## monoclinic CdHg2S3 (Cc), phosphorus incorporated on the sulfur sublattice (site 3 of 3), 1 out of 18
r2SCAN meta-GGA results
unit-cell edge length a: 7.212 angstrom
cell length b: 12.54 angstrom
c-axis length: 7.243 angstrom
doped-site bond distance d_avg, averaged over the 4 nearest neighbours: 2.456 angstrom
relative variation of the volume per atom: -0.209 %

## tetragonal Cs3IrO4 (I4/mmm)
r2SCAN+D3(BJ)-ATM results
highest spin magnetic moment among all atomic sites: 0.784 μB

## SnSeO5 (C2/c)
r2SCAN meta-GGA results
bulk modulus K: 60 GPa

## rhombohedral CsCdN3O6 (R3), neutral nitrogen self-interstitial, 33-site supercell
r2SCAN meta-GGA results
computed width of the largest electronic gap close to EF: 2.057 eV
computed E_LUMO − E_HOMO: 0.515 eV

## cubic NbCoGe (F-43m), neutral cobalt self-interstitial, 48-site supercell
AM05 results
remark: doubtful: the moment doesn't fit the electron count, so bands are partly filled on this k-mesh
total magnetization of the cell: 1.531 μB
highest spin magnetic moment among all atomic sites: 1.140 μB

## rhombohedral PtPd3Al3Ge (R3), neutral oxygen interstitial defect, 32-atom cell, μi = μi(pure element)
TM results
remark: doubtful: it includes the strain energy of another functional's geometry
formation energy E_f: -1.06 eV

## monoclinic CsKIn2I4 (P2/m), neutral indium-site vacancy (site 2 of 2), 32-site supercell
DFT (PBEsol) results
total magnetization of the cell: 1 μB
highest spin magnetic moment among all atomic sites: 0.159 μB

## orthorhombic Ir2Ni(001) surface (Immm), 11.7 Å slab
DFT (PBEsol) results
WF: 4.78 eV

## V2CdBr6, neutral bromine-site vacancy (next to 1 Cd and 2 V) in a sheet, 27-site supercell
r2SCAN+rVV10 results
remark: not the ground state
total magnetization of the cell: 17 μB
highest spin magnetic moment among all atomic sites: 2.645 μB

## trigonal CoAg (P-3m1), gold incorporated on the silver sublattice (site 3 of 3), 16.7% Au substitution
DFT-LDA results
N(E) within ~0.4 eV of EF: 0.872 states/eV per atom
spin polarisation near the Fermi level: -54.37 %
total magnetization of the cell: 9.431 μB
highest spin magnetic moment among all atomic sites: 1.635 μB

## monoclinic RuRhCrFeP4 (Pm)
DFT (PBEsol) results
mean interatomic distance between iron and its 10 nearest neighbouring atoms: 2.495 angstrom
mean interatomic distance between chromium and its 10 nearest neighbouring atoms: 2.497 angstrom

## trigonal CsFeGaF6(11-20) surface (P312), 10.8 Å slab
r2SCAN+rVV10 results
highest spin magnetic moment among all atomic sites: 3.582 μB

## orthorhombic Co3Si(100) surface (Pmmn), 5.9 Å slab
HSEsol results
remark: doubtful: it includes the strain energy of another functional's geometry
surface formation energy: 1.57 J m⁻²

## monoclinic TiSn2TaS8 (P2/m), two-dimensional (2D) nanosheet, thickness of 3 layers
optPBE-vdW results
remark: doubtful: the cells may differ in a second way, such as a distortion that only some of them made, so their differences needn't come from the stated change
energy of cleavage: 0.32 J m⁻²

## cubic Cs2NaScH6 (Fm-3m), neutral hydrogen-site vacancy, 40-site supercell
SCAN+rVV10 results
remark: doubtful: the cell isn't fully relaxed
total magnetization of the cell: 1 μB
highest spin magnetic moment among all atomic sites: 0.240 μB

## trigonal NbWMoS6 (P3m1), selenium incorporated on the sulfur sublattice (site 1 of 6), 1 out of 24
r2SCAN+SOC results
N(E) within ~0.4 eV of EF: 0.249 states/eV per atom